Calculated properties

When Ta3InC2 in P63/mmc is calculated with r2SCAN meta-GGA, the ΔHf is -0.57 eV atom⁻¹.
When PuI2F in R3m is calculated with r²SCAN+rVV10, the ΔHf is -2.38 eV atom⁻¹.